Calculations on the NaTl (111) surface (Cmcm) with r2SCAN+rVV10 yield a work function of 2.91 eV.
Calculations on the (211) surface of FeB-type HfB (Pnma) with GGA-PBEsol yield a work function of 3.64 eV.
Calculations on the (100) surface of La2ZnRhO6 (P21/c) with r²SCAN yield a work function of 3.98 eV.
Calculations on the SrPt2As2 (30-2) surface (P21/c) with r2SCAN+rVV10 yield a work function of 3.92 eV.
Experiment gives the (111) surface of Fe (Im-3m) a work function of 4.3 eV (single crystal, (111) face). Calculations on the α-Fe (111) surface with r²SCAN yield a work function of 3.77 eV.
With r²SCAN, we obtain for the WCo3 (11-21) surface (P-6m2) a work function of 4.11 eV.
With r²SCAN, we obtain for the Sc3GeTe2 (102) surface (Fddd) a work function of 3.62 eV.
With r²SCAN, we obtain for the HoIrSi2 (001) surface (Cmcm) a work function of 4.22 eV.
Calculations on the Zr2NbSi2 (221) surface (P4/mbm) with r²SCAN yield a work function of 3.97 eV.
With r²SCAN, we obtain for the Ni8Si (301) surface (I4/mmm) a work function of 4.98 eV.
Calculations on the (110) surface of Fe2Ni3 (C2/m) with r²SCAN yield a work function of 4.03 eV.
With r²SCAN, we obtain for the Ti3Ru4Si (10-10) surface (R-3m) a work function of 3.84 eV.
With r²SCAN, we obtain for the CsCrN2 (331) surface (Fd-3m) a work function of 1.98 eV.
Calculations on the Rh3CuAl2 (111) surface (P4/mmm) with r²SCAN yield a work function of 4.72 eV.
Calculations on the Nb3Rh7 (131) surface (Cmmm) with r²SCAN yield a work function of 4.62 eV.
Calculations on the TaAl5 (10-10) surface (P6322) with r2SCAN+rVV10 yield a work function of 4.17 eV.